Calculated properties

[r2SCAN with semicore states] a-InZnO (In:Zn = 1:3), Zn atom (bonded to 4 O at 1.85 to 2.21 Å), defect-free, quenched sample 6 (remark: such values missed their lab check; a learned potential made the glass): C_Q(⁶⁷Zn) = -39.1 MHz
[LAK on r2SCAN geometries] a-GaZnO (Ga:Zn = 1:5), Zn atom (bonded to 4 O at 1.93 to 2.12 Å) (the lower in coupling of 2 such), defect-free, quenched sample 5 (remark: such values missed their lab check; a learned potential made the glass): C_Q(⁶⁷Zn) = -21.9 MHz
[DFT-r2SCAN] a-InZnO (In:Zn = 1:5), Zn atom (bonded to 3 O and 1 H; to 4 O without the defect; 1.88 Å from the defect) at an O vacancy holding one H (charge -1; as H on metal; the missing O was bonded to 4 Zn; nearest metals Zn at 1.9 Å, Zn at 1.9 Å, Zn at 2.0 Å, Zn at 2.5 Å and In at 3.0 Å) (remark: such values missed their lab check; a learned potential made the glass; it may ionize in a larger cell; metals trap two of the electrons, and in HSE06 such forms are almost never as stable as charge +1): C_Q(⁶⁷Zn) = 28.7 MHz, quadrupolar asymmetry parameter ηQ = 0.61
[HSE06 on r2SCAN geometries] a-InZnO (In:Zn = 1:2), Zn atom (bonded to 3 O; to 4 O without the defect; 2.41 Å from the defect) at an O vacancy (charge 0; the missing O was bonded to 1 In and 3 Zn; nearest metals Zn at 1.7 Å, In at 2.4 Å, Zn at 2.4 Å, Zn at 2.7 Å and Zn at 3.0 Å) (remark: such values missed their lab check; a learned potential made the glass): C_Q(⁶⁷Zn) = 46.5 MHz